Simulation summary

With r²SCAN shifted to the HSE06 gap, we obtain for La2H2TeSe (P-3m1) a static index of refraction (electronic only) of 2.73, an ion-clamped dielectric constant of 7.47, a real refractive index (589 nm) of 2.97, a double refraction at long wavelengths of 0.039, a birefringence at 589 nm of 0.046 and an E_onset (direct absorption, α = 1/μm) of 2.70 eV.
Calculations on rock-salt thulium nitride with r²SCAN shifted to the HSE06 gap (remark: 4f levels left out) yield a static index of refraction (electronic only) of 2.88, an ion-clamped dielectric constant of 8.28, a real refractive index (589 nm) of 3.09, an E_onset (direct absorption, α = 1/μm) of 1.56 eV, a computed onset energy in excess of the band gap E_g of 0.56 eV and an E_onset (direct absorption, α = 10/μm) of 1.69 eV.
With r²SCAN+rVV10 shifted to the HSE06 gap, we obtain for Rb4AgAuAs2 (C2/m) a static index of refraction (electronic only) of 2.57, an ion-clamped dielectric constant of 6.62, a real refractive index (589 nm) of 3.21, a double refraction at long wavelengths of 0.522, a birefringence at 589 nm of 0.970 and an E_onset (direct absorption, α = 1/μm) of 2.17 eV.
With r²SCAN+U shifted to the HSE06 gap, we obtain for Cs2PbMnF6 (Fm-3m, #225) a static index of refraction (electronic only) of 1.65, an ion-clamped dielectric constant of 2.71, a real refractive index (589 nm) of 1.67, an Abbe number V_d of 39, an E_onset (direct absorption, α = 1/μm) of 5.05 eV and a computed onset energy in excess of the band gap E_g of 0.20 eV.
Calculations on Sr3BiN (P63/mmc) with r²SCAN shifted to the HSE06 gap + SOC yield a static index of refraction (electronic only) of 3.08, an ion-clamped dielectric constant of 9.50, a real refractive index (589 nm) of 3.48, a double refraction at long wavelengths of 0.212, a birefringence at 589 nm of 0.164 and an E_onset (direct absorption, α = 1/μm) of 0.89 eV.
Calculations on RbNa2TiF6 (Pnnm, #58) with r²SCAN+U shifted to the HSE06 gap yield a static index of refraction (electronic only) of 1.42, an ion-clamped dielectric constant of 2.02, a real refractive index (589 nm) of 1.43, a double refraction at long wavelengths of 0.007, a birefringence at 589 nm of 0.007 and an Abbe number V_d of 76.
With r²SCAN+rVV10 shifted to the HSE06 gap, we obtain for C4H8BNaO4 (C2/c, #15) a static index of refraction (electronic only) of 1.53, an ion-clamped dielectric constant of 2.33, a real refractive index (589 nm) of 1.54, a double refraction at long wavelengths of 0.063, a birefringence at 589 nm of 0.065 and an Abbe number V_d of 78.
With r²SCAN+U shifted to the HSE06 gap, we obtain for Rb2UBr2Cl4 (C2/m, #12) a static index of refraction (electronic only) of 1.70, an ion-clamped dielectric constant of 2.88, a real refractive index (589 nm) of 1.73, a double refraction at long wavelengths of 0.027, a birefringence at 589 nm of 0.032 and an Abbe number V_d of 33.